Simulation summary

the dissociation of an isolated SiF2I molecule into SiFI and F⁻ upon capture of a free electron was studied in ωB97M-V//ωB97X-D3(BJ) (remark: not checked against measurements), where its 0 K thermochemical threshold energy equals 1.17 eV.
Within r2SCAN-D4//ωB97X-D3(BJ), the gas-phase ion-pair formation e⁻ + BaMe2 → BaMe⁺ + CH3⁻ + e⁻ (remark: not checked against measurements) is found to have a 0 K thermochemical threshold energy of 6.61 eV.
the ionizing electron–TiCl2(NH2) collision producing TiCl2 + NH2⁺ + 2e in the gas phase was studied in B2GP-PLYP-D3(BJ)//ωB97X-D3(BJ) (remark: not checked against measurements), where its 0 K thermochemical threshold energy equals 14.93 eV.
Within r2SCAN-D4//ωB97X-D3(BJ), the gas-phase ion-pair formation e⁻ + AcOnBu → CH3CH2CH2CH2OCO⁺ + CH3⁻ + e⁻ (parent molecule: butyl acetate) (remark: not checked against measurements) is found to have a 0 K thermochemical threshold energy of 10.72 eV.
Within r2SCAN-D4//ωB97X-D3(BJ), the gas-phase dissociative ionization e⁻ + IrF3(NH2) → IrF3⁺ + NH2 + 2 e⁻ (remark: not checked against measurements; includes a large, rough spin-orbit shift; a ground state's spin is unsure) is found to have a 0 K thermochemical threshold energy of 13.99 eV.
Within B2GP-PLYP-D3(BJ)//ωB97X-D3(BJ), F atom elimination from CFI3 upon gas-phase electron capture to leave the CI3⁻ anion (remark: not checked against measurements) is found to have a 0 K thermochemical threshold energy of 1.74 eV.
the gas-phase dissociative ionization e⁻ + TaO(OMe) → TaO⁺ + OCH3 + 2 e⁻ was studied in B2GP-PLYP-D3(BJ)//ωB97X-D3(BJ) (remark: not checked against measurements), where its 0 K thermochemical threshold energy equals 12.51 eV.
Within CCSD(T)//ωB97X-D3(BJ), O atom elimination from SbO(OH)2 upon gas-phase electron capture to leave the Sb(OH)2⁻ anion (remark: not checked against measurements) is found to have a 0 K thermochemical threshold energy of 2.15 eV.